First-principles data

| Crystal | Case | Functional | Remark | Thermodynamic energy threshold E_thr at 0 K [eV] |
|---|---|---|---|---|
| gas-phase dissociative ionization e⁻ + iBu → iPr⁺ + CH2 + 2 e⁻ | parent molecule: isobutyl radical | r²SCAN-D4//ωB97X-D3(BJ) | not checked against measurements | 11.23 |